At the r2SCAN ΔSCF level, As on a lattice site neighboring C on a lattice site in diamond-cubic Ge in Fd-3m (at the measured lattice, charge -1, atom: Ge with 1 C at 1.95 Å and 3 Ge at 2.44 to 2.51 Å, 1.9 Å from the defect) (remark: such values missed their lab check; one k-point can split like atoms by about 0.3 eV) shows a binding-energy shift of the Ge 2p photoemission peak from its position in the defect-free material of -0.13 eV, an initial-state Ge 2p binding-energy shift with respect to the pristine crystal of -0.20 eV and a final-state relaxation contribution to the Ge 2p BE shift from the perfect-lattice value of 0.07 eV.